Calculated properties

compound, space group, system, functional, remark, result
IrCo2, No. 164, "Ni replacing Ir (Ni_Ir), doped with 12.5% nickel and biaxially strained by -0.8% in the (0001) plane", PBEsol, -, DOS within ~0.4 eV of E_F 1.081 states/eV per atom; spin polarisation of the electronic states near the Fermi level -22.50 %; net magnetic moment of the simulation cell (spin only) 26.87 μ_B; maximum spin magnetic moment on a single atom 1.674 μ_B
TaSi2, No. 153, "Ge replacing Si (Ge_Si), 1 in every 18 substituted", PBE, -, DOS within ~0.4 eV of E_F 0.300 states/eV per atom
Nb3Mo3C5N, No. 157, "Bi replacing Nb (Bi_Nb), with 16.7% bismuth", r²SCAN, -, DOS within ~0.4 eV of E_F 0.451 states/eV per atom
Ag2Cu2ZnCd, No. 44, -, PBEsol, -, DOS within ~0.4 eV of E_F 0.343 states/eV per atom; ΔE_mix vs. Imma AgCuCd and Imma AgCuZn 0.977 meV/atom
HfMoN2, P-6m2, "Zr substituting for Hf, 25% Zr", LDA, "doubtful: differences from other cells or methods may come from unequal k-meshes, smearings or other settings", DOS within ~0.4 eV of E_F 0.540 states/eV per atom
W2CrN3, No. 1, -, PBE, -, DOS within ~0.4 eV of E_F 0.508 states/eV per atom; spin polarisation of the electronic states near the Fermi level 30.31 %; maximum spin magnetic moment on a single atom 1.788 μ_B
AgPt3Au2, No. 5, "Li replacing Pt (Li_Pt) (site 2 of 3), with 8.33% lithium", r²SCAN, -, DOS within ~0.4 eV of E_F 0.653 states/eV per atom
Sr3Mg3N4, No. 10, -, PBE, doubtful, DOS within ~0.4 eV of E_F 0.056 states/eV per atom
La3Al11, No. 12, "Zn replacing Al (Zn_Al) (12-fold site), 1 in every 22 substituted", LDA, -, DOS within ~0.4 eV of E_F 0.324 states/eV per atom
TiCoAgAl, No. 99, "(001) biaxial strain, ε_∥ = -3.6%", PBEsol, -, DOS within ~0.4 eV of E_F 0.770 states/eV per atom
NbO, No. 221, "B replacing O (B_O), 1 in every 12 substituted", r²SCAN, -, DOS within ~0.4 eV of E_F 0.288 states/eV per atom
face-centered cubic Au, -, -, PBEsol, -, DOS within ~0.4 eV of E_F 0.320 states/eV per atom
ZrN, No. 194, "B replacing N (B_N), +0.8% (0001) epitaxial strain, dopant fraction 1/18", LAK, -, DOS within ~0.4 eV of E_F 0.262 states/eV per atom
NbWS4, No. 6, -, PBEsol, -, DOS within ~0.4 eV of E_F 0.418 states/eV per atom
Ge3Si2C, No. 156, "Al replacing Ge (Al_Ge) (next to 3 Ge and 1 Si), 1 in every 12 substituted", PBEsol+D3(BJ), -, DOS within ~0.4 eV of E_F 0.124 states/eV per atom
La4Mg3Zn, Im-3m, "neutral Mg vacancy, 32-atom cell", PBE, -, DOS within ~0.4 eV of E_F 1.090 states/eV per atom